{"formula": "cubic NiAl", "sg": "#221", "case": "point defect Ga_Al, rich conditions defined by equilibrium with the elemental solids or by vacancy formation energies falling to zero, other intermetallic or compound phases disregarded", "xc": "r2SCAN", "remark": "not checked against measurements", "solution energy (Ni-rich, Ga from bulk Ga) [eV]": -0.73, "solution energy (Al-rich, Ga from bulk Ga) [eV]": 0.32}
{"formula": "an extra Ru atom in amorphous SiO2 with one OH group to six Si", "case": "charge -1, Fermi level at mid-gap, mean over cells' lowest sites", "xc": "DD-PBE0 on r²SCAN geometries", "remark": "not checked against measurements; the glass is a bond-switching model", "solution energy (against a free Ru atom) [eV]": 1.45}
{"formula": "cubic Ni", "sg": "#225", "case": "point defect Hᵢ, ferromagnetic phase, H at its ground-state site, 6 Ni in its first shell, H₂ gas as the hydrogen source", "xc": "RPBE", "solution energy (without zero-point energy) [eV]": 0.24, "solution energy (with zero-point energy) [eV]": 0.25}
{"formula": "TiC", "sg": "Fm-3m", "case": "Pt on C's site, rich limits set by the pure elements or spontaneous vacancies, ignoring other compounds", "xc": "PBEsol on r²SCAN geometries", "remark": "not checked against measurements", "solution energy (Ti-rich, Pt from bulk Pt) [eV]": 4.22, "solution energy (C-rich, Pt from bulk Pt) [eV]": 4.89}
{"formula": "Ta2N", "sg": "P-31m", "case": "Sn on Ta's site, rich limits set by the pure elements or spontaneous vacancies, ignoring other compounds", "xc": "optB86b-vdW on r²SCAN geometries", "remark": "not checked against measurements", "solution energy (Ta-rich, Sn from bulk Sn) [eV]": 3.63, "solution energy (N-rich, Sn from bulk Sn) [eV]": 2.08}
{"formula": "V", "sg": "Im-3m", "case": "interstitial N, most stable site, N next to 6 V, N taken from N2 gas", "xc": "PBEsol on rescaled r²SCAN geometries", "remark": "the same calculation in r2SCAN missed its lab check on heats of solution; run without spin, though r2SCAN would give the crystal moments", "solution energy (without zero-point energy) [eV]": -3.24, "solution energy (with zero-point energy from r2SCAN) [eV]": -3.20}
{"formula": "CuAl2", "sg": "I4/mcm", "case": "Br trapped at a vacancy of Cu, Br next to 6 Al and 2 Cu, one Al atom moved from its own site to a site of Cu, including the vacancy's formation, Br taken from Br2 gas, removed Cu referred to the pure element", "xc": "r²SCAN+rVV10 on rescaled r²SCAN geometries", "remark": "not checked against measurements", "solution energy (without zero-point energy) [eV]": 2.41, "solution energy (with zero-point energy from r2SCAN) [eV]": 2.42}
{"formula": "amorphous Al3O3N", "case": "one He atom, at one cell's lowest site, centred 2.26 Å from the nearest atom of the undisturbed glass, closest contact He to O 2.33 Å", "xc": "r²SCAN on r²SCAN+rVV10 geometries", "remark": "not checked against measurements; a learned potential made the glass", "solution energy (from the free gas, negative if bound) [eV]": 0.53}